Calculations on Zr substituting for one Si atom at a depth of 0.4 Å in Sc-terminated ScSi(010) (b > a > c) with r2SCAN+rVV10 on rescaled rev-vdW-DF2 geometries (remark: the same calculation in rev-vdW-DF2 missed its lab check on pure metals; not fully relaxed; reference state: run without spin, though it may be magnetic) yield a segregation energy (from the like site 5.4 Å deep, negative if this site is favored) of -0.76 eV. Calculations on SiH<sub>2</sub>CH<sub>3</sub>* → SiHCH<sub>3</sub>* + H* on Si-terminated HfSi(210) (b < c < a) with rev-vdW-DF2 (remark: this method missed its lab check) yield an activation barrier from the adsorbed reactant of 0.27 eV. Calculations on an O atom (bonded to 4 Ga; 3.16 Å from the defect) at an O vacancy (charge 0; the missing O was bonded to 1 In and 2 Ga; nearest metals In at 1.3 Å, Ga at 1.6 Å, In at 3.5 Å, Ga at 3.5 Å and Ga at 3.5 Å) in amorphous In-Ga mixed oxide with a molar In-to-Ga ratio of 1:1 with HSE06 on r2SCAN geometries (remark: such values missed their lab check; a learned potential made the glass; includes a lasting rearrangement of the glass) yield a quadrupole coupling C_Q of ¹⁷O of -4.22 MHz. With ωB97M-V//r2SCAN+rVV10, we obtain for the reaction In* + F* + iPrOH(g) → In(OiPr)* + HF(g) at a top In atom (originally bonded to 3 O and 3 F) on fluorinated bixbyite In<sub>2</sub>O<sub>3</sub>(111) with 3.4 F/nm² (cell area 1.78 nm²) (remark: not checked against measurements) a reaction energy of the ligand's uptake of -0.25 eV. With DFT-PBEsol, we obtain for substitutional Si on an Mo site at the coincidence interface between tetragonal MoSi<sub>2</sub>(110) and O-terminated α-quartz SiO<sub>2</sub>(0001) (one antisite in an interface area of 1.59 nm², surface-cell ratio 9:7, relative rotation 19°, mismatch accommodated in SiO<sub>2</sub> (4.4%, 4%)) (remark: not checked against measurements; an idealized interface, with no sites tried inside the SiO2; the partner has distorted) a segregation energy from a substitutional site in bulk MoSi2 (negative if bound) (most stable site) of -5.86 eV. Calculations on an O atom (neighbours Zn at 1.98 Å (which has 4 O), Zn at 1.99 Å (4 O), Zn at 2.02 Å (4 O), In at 2.07 Å (5 O)) in low-density amorphous InGaZnO<sub>4</sub> (4.75 g/cm³) (non-defective cell, melt-quench realization 5, spectrum broadened by 1 eV, photon energies calibrated using the experimental ZnO peak) with r2SCAN with half a core hole (remark: not checked against measurements; a learned potential made the glass) yield a peak cross-section of the O K-edge absorption (1st of 2 peaks) of 1.38 Mb and a peak cross-section of the O K-edge absorption (2nd of 2 peaks) of 0.69 Mb. With r2SCAN ΔSCF, we obtain for a Ga atom (neighbours O at 1.79, 1.87, 1.87 and 1.94 Å; nearest metal Ga at 3.05 Å) in a-In–Ga–Zn–O with cation ratio In:Ga:Zn = 5:1:3 (defect-free quenched configuration #5) (remark: not checked against measurements; a learned potential made the glass) a core-level Ga 2p binding-energy shift (relative to its element's mean in the defect-free film) of 0.12 eV. With DFT-PBEsol, we obtain for the band of the bend of CH bonded to two C and Ru (mixed with the C-C stretch of CH bonded to two C and Ru; the 2nd highest in wavenumber of 4 such; 2 modes per cell) at the reacting site after the step N-H* + RuCp2 → N-Ru(C5H5)* + CpH on β-Si<sub>3</sub>N<sub>4</sub>(0001) (NH<sub>2</sub>: 6.0 nm⁻², NH: 6.0 nm⁻²) (simulation cell of 1.5 nm²) (remark: such values missed their lab check in r2SCAN+rVV10; the product may have lower forms) a harmonic wavenumber (intensity-weighted mean) of 1024 cm-1. With DD-r2SCAN, we obtain for Ir on the Zn site (Ir<sub>Zn</sub>) in wurtzite ZnO (M<sub>tot</sub> = 2 μ_B at q = +1, M<sub>tot</sub> = 3 μ_B at q = 0) (remark: a lower electronic state was found; one vibration describes it poorly; from an extrapolated curve; such barriers missed their lab check, and real ones can be far lower) a classical capture barrier from the configuration-coordinate curves (electron capture at charge +1) of 0.47 eV, a Marcus capture barrier (electron capture at charge +1) of 0.16 eV, a classical capture barrier from the configuration-coordinate curves (hole capture at charge 0) of 0.90 eV and a Marcus capture barrier (hole capture at charge 0) of 0.06 eV. With DFT (r2SCAN), we obtain for a Ga atom (with a share of the trapped electrons; neighbours O at 1.94, 2.01 and 2.07 Å; nearest metal Zn at 2.46 Å; 1.85 Å from the defect) at an O vacancy holding one H (charge -1; as H on metal; the missing O was bonded to 1 In, 1 Ga and 1 Zn; nearest metals Zn at 1.7 Å, Ga at 1.9 Å, In at 2.6 Å, Ga at 3.0 Å and Ga at 3.4 Å) in a-In–Ga–Zn–O with cation ratio In:Ga:Zn = 1:2:1 (remark: not checked against measurements; a learned potential made the glass; it may ionize in a larger cell; metals trap two of the electrons, and in HSE06 such forms are almost never as stable as charge +1; without the cell's charged background, about 0.2 eV higher per unit of positive charge; with the core hole its sign may differ) an initial-state Ga 1s binding-energy shift (relative to its element's mean in the defect-free film) of -0.13 eV and an initial-state Ga 1s binding-energy shift (relative to the same atom without the defect) of -0.40 eV. With DFT (r2SCAN), we obtain for interstitial oxygen in amorphous gallium zinc oxide (Ga:Zn = 1:1) (site that relaxes to a peroxide ion in charge state 0, with one O bonded to two Ga at 1.92 and 1.93 Å and the second O to two Zn at 2.04 and 2.13 Å, E<sub>F</sub> = E<sub>CBM</sub>, μ referenced to ½O<sub>2</sub>) (remark: a learned potential made the glass; not checked against measurements, and a related check on crystals missed; one site in one model; may include the glass's own relaxation; includes a lasting rearrangement of the glass) a formation energy (charge -2) of -1.61 eV. Calculations on the recoil ejection of F from the surface of fluorinated rutile SnO2(110), with 4.7 terminal F and 4.7 bridging F per nm² (fluorine at the very top of the slab, attached through 1 F–Sn bond, recoiling perpendicularly outward, 0 K, 1.29 nm² cell) with RPBE on r2SCAN geometries (remark: not checked against measurements; not converged with the k-mesh) yield a frozen-atom removal energy (to take neutral F far away with every atom frozen) of 3.83 eV. Calculations on an O–Ge defect pair (O<sub>N</sub>–Ge<sub>Al</sub>) in 2H-AlN (charge -2, atom: Ge with 3 N at 2.11 to 2.52 Å and 2 Al at 2.70 Å, part of the defect) with PBEsol ΔSCF on r2SCAN geometries (remark: such values missed their lab check) yield a core-level Ge 2p binding-energy shift (relative to Ge on Al's site at charge +1) of -4.35 eV. With RPBE on rescaled r2SCAN geometries, we obtain for a free-standing 1.91 nm thick (111) film of TaN (space group Fm-3m) (15 atomic layers, both faces Ta-terminated, 300 K, current along [10-1]) (remark: not checked against measurements) a ballistic conductance per width (Fermi level shifted by -0.2 eV) of 21.1 G₀/nm, a ballistic conductance per width (Fermi level shifted by -0.1 eV) of 21.9 G₀/nm, a ballistic conductance per width (Fermi level shifted by +0.1 eV) of 24.1 G₀/nm and a ballistic conductance per width (Fermi level shifted by +0.2 eV) of 24.1 G₀/nm. Calculations on SiH<sub>3</sub> adsorbed on the PF<sub>3</sub>-precovered (4.3 nm⁻²), Co/Si-terminated CoSi(100) surface (A = 1.17 nm²) with rev-vdW-DF2 (remark: this method missed its lab check on clean surfaces) yield a formation energy (against SiH4(g) and H2(g)) of -0.92 eV and a change in adsorption energy from the clean surface (positive if weaker) of 0.29 eV. Calculations on the gas-phase dissociative ionization e⁻ + SbMe2(SMe) → SbMe2 + SMe⁺ (rearranged) + 2 e⁻ with ωB97M-V//ωB97X-D3(BJ) (remark: not checked against measurements) yield a thermochemical threshold energy at 0 K of 10.37 eV. Calculations on tetragonal P42/nmc HfO<sub>2</sub> with Ba and W substituting 3.12% and 3.12% of the cations, respectively (fully relaxed, single Hf<sub>30</sub>BaWO<sub>64</sub> SQS) with DFT-PBEsol (remark: not checked against measurements; the tetragonal cell is distorted, and is tetragonal only on average) yield a shortest edge of the pseudocubic cell of 5.079 Å, a middle edge of the pseudocubic cell of 5.091 Å and a longest edge of the pseudocubic cell of 5.201 Å. Calculations on an O atom (bonded to 1 Al at 1.77 Å and 2 In at 2.02 to 2.15 Å; 3.1 Å from the defect's centre; 2.0 Å into the amorphous InGaZnO4 from the interface) at an O vacancy with added S (charge 0; 1.6 Å into the amorphous InGaZnO4 from the interface) in a stack of Al<sub>2</sub>O<sub>3</sub> on InGaZnO<sub>4</sub> (both amorphous) with r2SCAN ΔSCF on HSE06 geometries (remark: atoms' shifts narrowly missed their lab check; one small model of the interface) yield a core-level O 1s binding-energy shift (relative to the same atom without the defect) of 0.30 eV. With DD-PBE0 on HSE06 geometries, we obtain for Ca on the Hf site (Ca<sub>Hf</sub>) in monoclinic HfO<sub>2</sub> (charge -1, spin 1/2, about C1 symmetry, nucleus: Hf with 7 O at 2.05 to 2.24 Å, 3.84 Å from the atom with the most spin) (remark: this charge is never the stable one; the isotropic part lacks core polarization) an isotropic ¹⁷⁷Hf hyperfine coupling a of -2.72 MHz and an axial ¹⁷⁷Hf hyperfine coupling b (A∥ = a + 2b) of -0.04 MHz. Calculations on an ordered monolayer of the alkene C13H24 (Si-H* + R-CH=CH2 → Si-CH2CH2R*, R = undec-10-enyl) on Si(111), with one H on each top Si atom with r2SCAN+rVV10 on rev-vdW-DF2 geometries (remark: this kind of calculation missed its lab check) yield a packing density with the lowest energy per molecule (out of 3.13, 3.91 and 5.21) of 3.91 molecules/nm². With rev-vdW-DF2, we obtain for single Sr atom on suspended single-layer 1H-NbS<sub>2</sub> with one V_S in the top face (at the site where it settles coming from above) a Hirshfeld moment of Sr of 0.00 μB and a net spin moment of 0.0 μB. With hybrid DFT (HSE06), we obtain for Mo at an interstitial site (Mo<sub>i</sub>) in zinc-blende BN (lowest-energy state along the hop path) (remark: a rival form or path lies close; not checked against measurements) a lowest principal value of the elastic dipole (positive if it expands the crystal) (charge +2, Fermi level at the valence band top) of 25.6 eV, a middle principal value of the elastic dipole (positive if it expands the crystal) (charge +2, Fermi level at the valence band top) of 41.4 eV and a highest principal value of the elastic dipole (positive if it expands the crystal) (charge +2, Fermi level at the valence band top) of 114.4 eV. Calculations on the etch reaction MnCl2(s) + 2 CH3COOH(g) → Mn(CH3COO)2(g) + 2 HCl(g) of bulk crystalline MnCl<sub>2</sub> (space group R-3m) with rev-vdW-DF2//r2SCAN+rVV10 (remark: only r2SCAN+rVV10 has a lab check's verdict) yield an overall reaction energy per atom removed of 2.27 eV. Calculations on the second intermediate in the aqueous cleavage of the Ge-O bond of Ge(GeH3)2(OH)-OGeH3 (a cluster model of germanium's native oxide) by H3PO4 (3 further explicit waters, etchant at 1 mol/L, associative path; at this point: adduct) with ωB97M-V/SMD//B3LYP-D4 yield a Ge-O Wiberg bond order (bond to the leaving group) of 0.45, an intrinsic atomic orbital charge on the central Ge of 0.84 e and an intrinsic atomic orbital charge on the leaving O of -0.77 e.